Computed values

Task: estimate the r²SCAN+rVV10 result for Co4 cluster adsorbed on clean RuAl(110) (most stable structure located, not reacted with the substrate) (remark: this method missed its lab check; a larger cell may hold a lower, longer shape; the program warned about an electronic state; the slab's magnetism may be an artefact; the reference is hcp Co, though this method puts fcc lower).
Answer: per-atom energy with the bulk metal as zero 0.62 eV

Q: What does r²SCAN+rVV10 give for Mo2 cluster adsorbed on clean GaAs(110) (lowest-energy configuration found, surface reaction allowed) (remark: this method missed its lab check; an atom lies within the surface; it reacts with the surface, and a lower structure may well be missing)?
A: The per-atom energy with the bulk metal as zero is 2.22 eV.

Task: estimate the DFT (PBEsol) result for 6-atom Nb cluster on the clean buckled-dimer Si(100)-p(2×2) surface (most stable structure located, not reacted with the substrate) (remark: the same calculation in r2SCAN+rVV10 missed its lab check; an atom lies within the surface; rests on an intact structure that is metastable against reacting with the surface; the flat form isn't level).
Answer: per-atom energy with the bulk metal as zero 0.58 eV and energy cost of dividing into two surface-bound clusters with 4 and 2 atoms 1.29 eV

Task: estimate the r²SCAN+rVV10 result for the Pd_3 cluster on a 1T-PtSe2 monolayer (most stable structure located, not reacted with the substrate) (remark: this method missed its lab check; a much lower form may have been missed; rests on an intact structure that is metastable against reacting with the surface; this method wrongly makes the bulk metal magnetic; the heaped form may be barely stable, or a saddle).
Answer: per-atom energy with the bulk metal as zero 1.48 eV

Q: What does DFT (PBEsol) give for a 5-atom Pd cluster on β-Si3N4(10-10) with 4.5 NH2 and 4.5 NH per nm² (lowest form found, unreacted with the surface) (remark: the same calculation in r2SCAN+rVV10 missed its lab check)?
A: The per-atom energy with the bulk metal as zero is 1.63 eV, the energy released per atom on forming the adsorbed cluster from free gas-phase atoms (positive if exothermic) is 2.81 eV and the energy cost of dividing into two surface-bound clusters with 3 and 2 atoms is 2.27 eV.

Q: What does rev-vdW-DF2 give for Nb3 cluster adsorbed on clean InP(110) (lowest-energy configuration found, surface reaction allowed) (remark: the same calculation in r2SCAN+rVV10 missed its lab check; an atom lies within the surface; it reacts with the surface, and a lower structure may well be missing)?
A: The per-atom energy with the bulk metal as zero is 0.57 eV.

Q: What does r²SCAN+rVV10 give for Pd6 cluster on freestanding monolayer MoS2 with one in 16 top S atoms missing (most stable structure located, not reacted with the substrate) (remark: this method missed its lab check; this method wrongly makes the bulk metal magnetic)?
A: The per-atom energy with the bulk metal as zero is 1.01 eV.

Task: estimate the DFT (PBEsol) result for Al_5/SiO2(101) (α-cristobalite, 2.4 OSiMe3 nm⁻², 2.4 OH nm⁻²) (most stable structure located, not reacted with the substrate) (remark: the same calculation in r2SCAN+rVV10 missed its lab check; may include a change of the surface itself; an atom lies within the surface; rests on an intact structure that is metastable against reacting with the surface).
Answer: per-atom energy with the bulk metal as zero 1.76 eV, energy released per atom on forming the adsorbed cluster from free gas-phase atoms (positive if exothermic) 2.05 eV and energy cost of dividing into two surface-bound clusters with 3 and 2 atoms 3.10 eV

Task: estimate the RPBE result for Pd5 cluster adsorbed on clean NiAl(110) (most stable structure located, not reacted with the substrate) (remark: the same calculation in r2SCAN+rVV10 missed its lab check; this method wrongly makes the bulk metal magnetic).
Answer: per-atom energy with the bulk metal as zero -0.20 eV

Task: estimate the r²SCAN+rVV10 result for Co_3 cluster on the clean m-ZrO2(-111) surface (most stable structure located, not reacted with the substrate) (remark: this method missed its lab check; the reference is hcp Co, though this method puts fcc lower).
Answer: per-atom energy with the bulk metal as zero 1.92 eV

Task: estimate the r²SCAN+rVV10 result for an adsorbed 4-atom Rh cluster on hydroxylated monoclinic-phase HfO2(-111) carrying 2.3 terminal and 2.3 bridging OH per nm² (most stable structure located, not reacted with the substrate) (remark: this method missed its lab check; rests on an intact structure that is metastable against reacting with the surface).
Answer: per-atom energy with the bulk metal as zero 2.29 eV, energy released per atom on forming the adsorbed cluster from free gas-phase atoms (positive if exothermic) 3.50 eV and energy cost of dividing into two surface-bound clusters with 2 and 2 atoms 1.74 eV

Q: What does r²SCAN+rVV10 give for monolayer MoTe2 with an adsorbed Pd_3 cluster (most stable structure located, not reacted with the substrate) (remark: this method missed its lab check; a much lower form may have been missed; rests on an intact structure that is metastable against reacting with the surface; this method wrongly makes the bulk metal magnetic)?
A: The per-atom energy with the bulk metal as zero is 1.46 eV.

Task: estimate the RPBE result for Zn3 cluster adsorbed on clean TiN(100) (most stable structure located, not reacted with the substrate) (remark: the same calculation in r2SCAN+rVV10 missed its lab check).
Answer: per-atom energy with the bulk metal as zero 0.62 eV and energy released per atom on forming the adsorbed cluster from free gas-phase atoms (positive if exothermic) 0.12 eV